Calculated properties

Ca5MgS6 (space group C2/m, #12) / DD-r²SCANH / calculated largest eigenvalue gap in the neighborhood of the Fermi level: 4.292 eV / calculated electronic gap between occupied and empty levels: 4.292 eV